Simulation summary

r2SCAN on r2SCAN+rVV10 geometries gives a surface Rh atom (bonded to 9 Rh, and to Si of the adsorbate; 0.1 Å above the adsorbate-free surface's top heavy atom; one of 2 alike) beside intact adsorbed SiCl2 on pristine Rh(111) (adsorbed at an areal density of 1.01/nm²) (remark: at best metastable, as a reacted form is lower) an initial-state Bader charge of Rh (no core hole) of -0.41 e and a Bader charge of Rh with the core hole (hole charge included) of -0.45 e.